DFT results

| Formula | System | Functional | Cu-O distance (new bond in the first product) [Å] | Cu-O Mayer bond order (new bond in the first product) | Hirshfeld charge on the Cu in the first product [e] |
|---|---|---|---|---|---|
| the gas-phase oxygen transfer Cu(hfac) + N2O → CuO(hfac) + N2 | hfac: hexafluoroacetylacetonate | ωB97X-D3(BJ) | 1.75 | 1.18 | 0.63 |